* (1 0 0)-oriented MgAgAs-type ErPtSb surface, outermost layer a half layer of Pt, subsurface ErSb: r²SCAN surface energy γ 1.26 J/m2
* euclase (BeAlSiO4(OH)), (0 0 1) face, outermost layer H, subsurface a half layer of O, BeO (out of BeSiO2), a half layer of Al, SiO (out of BeSiO2), a half layer of O, O and H, from the bulk band edges: r²SCAN CBM depth below vacuum 0.59 eV